PBEsol ΔSCF on r2SCAN+rVV10 geometries gives an O atom (in C6H19BHfN3O2; bonded to B and Hf; accepting an H bond from O) of the adsorbed product of the step B-O-H* + Hf(NMe2)4 → B-O-Hf(NMe2)3* + HNMe2 (earlier: BCl3 binds at O-H and loses Cl as HCl, then H2O replaces the grafted group's Cl with OH, releasing HCl (twice)) on α-cristobalite SiO2(101) with 4.9 single silanols per nm² (coverage 0.61 per nm²) (remark: its lab check passed, but had no case like this; the product may have lower forms) an O 1s BE (vs. E_vac of the adsorbate-free surface, one-point calibration to experiment) of 536.88 eV and an O 1s relative binding energy (substrate line set to zero) of -1.06 eV.
r2SCAN ΔSCF on r2SCAN+rVV10 geometries predicts that a surface O atom (bonded to 2 Hf, and to Zn of the adsorbate; 0.7 Å below the adsorbate-free surface's top heavy atom) beside the adsorbed product of the step O-H* + ZnEt2 → O-ZnEt* + C2H6 on surface-hydroxylated m-HfO2(-111) (2.3 OH_t and 2.3 OH_br per nm²) (0.76 nm⁻² coverage) (remark: its lab check passed, but had no case like this; the product may have lower forms) has an O 1s BE (vs. E_vac of the adsorbate-free surface, one-point calibration to experiment) of 535.14 eV, an O 1s relative binding energy (substrate line set to zero) of -0.06 eV, an O 1s initial-state shift vs. the substrate line of -0.20 eV and a final-state component of the O 1s CLS (referenced to the substrate line) of 0.14 eV.
HSE06 ΔSCF on r2SCAN+rVV10 geometries predicts that a surface O atom (bonded to H and 2 Al, and to Hf of the adsorbate; donating an H bond to O; 1.4 Å below the adsorbate-free surface's top heavy atom) beside intact adsorbed HfCl4 on a-Al2O3 (7.2 OH/nm²) (0.90 nm⁻² coverage) (remark: its lab check passed, but had no case like this; one small patch, and a learned potential made the glass; the surface is metastable, as it has a lower form; a bond of the surface opens) has an O 1s BE (vs. E_vac of the adsorbate-free surface, one-point calibration to experiment) of 537.37 eV and an O 1s relative binding energy (substrate line set to zero) of 1.38 eV.